DFT results

We ran r2SCAN+rVV10 on the band of the bend of OH bonded to Si (mixed with the Si-O stretch of OH bonded to Si; the 3rd highest in wavenumber of 4 such; 2 modes per cell) on amorphous SiO2 slab bearing 4.1 OH per square nanometer of surface (1.5 nm² per periodic cell) (remark: such values missed their lab check in r2SCAN+rVV10; one small patch, and a learned potential made the glass) and found that its harmonic frequency ω of the band's lowest-frequency mode is 985 cm⁻¹, its harmonic wave number of the uppermost mode in the band is 997 cm⁻¹, its harmonic wavenumber for polarization perpendicular to the surface is 995 cm⁻¹ and its harmonic wavenumber ν̃ probed by an in-plane electric field is 987 cm⁻¹.
We ran r2SCAN+rVV10 on the band of the bend of SiH bonded to three Si (mixed with the symmetric Si-C stretch of CH3 bonded to Si; 3 modes per cell) at the reacting site after the step Si-H* + SiMe3Cl → Si-SiMe3* + HCl on dimerized Si(100) slab (2×1 reconstruction, one terminal H per dimer atom) (1.2 nm² per periodic cell) (remark: the product may have lower forms) and found that its harmonic frequency ω of the band's lowest-frequency mode is 607 cm⁻¹, its harmonic wave number of the uppermost mode in the band is 631 cm⁻¹, its harmonic wavenumber for polarization perpendicular to the surface is 625 cm⁻¹ and its harmonic wavenumber ν̃ probed by an in-plane electric field is 612 cm⁻¹.